First-principles data

Crystal; Space group; Theory; Mean bond length between the Ge site and its 4 nearest neighbours [Å]
ZnIn2GeN4; Pm; r2SCAN meta-GGA; 1.923